Computed values

PtAg₂Au (space group C2/m), Mössbauer hyperfine parameters of 197Au | DFT-r2SCAN | quadrupole splitting (Au) 1.44 mm/s | field gradient Vzz (Au) 12.6 ×10²¹ V/m² | field gradient's asymmetry (Au) 0.69
Sr3Ag4Au2 (space group C2/m), 197Au Mössbauer spectrum | DFT-r2SCAN | quadrupole splitting (Au) 2.46 mm/s | field gradient Vzz (Au) 23.2 ×10²¹ V/m² | field gradient's asymmetry (Au) 0.07
Sc₄Ir₂PtZn (space group R-3m), Mössbauer hyperfine parameters of 193Ir | DFT-r2SCAN | quadrupole splitting (Ir) -0.04 mm/s | field gradient Vzz (Ir) -0.25 ×10²¹ V/m² | field gradient's asymmetry (Ir) 0.00
Rb₆Au₃O (space group R-3), Mössbauer hyperfine parameters of 197Au | DFT-r2SCAN | quadrupole splitting (Au) -0.30 mm/s | field gradient Vzz (Au) -2.78 ×10²¹ V/m² | field gradient's asymmetry (Au) 0.40